First-principles data

Crystal  System  Method  Remark  Formation energy at the Fermi energy of the electrode, using the F2 molecule as the chemical potential reference [eV]
interstitial F in a stack of monoclinic HfO2(010) between TiN(001) electrodes with 3.7 extra O per nm²  2.6 Å from the electrode's outer plane at interface 1, 9.4×10¹³ per cm²  LAK  one site in one model; includes a wider rearrangement of the stack; not checked against measurements  -3.22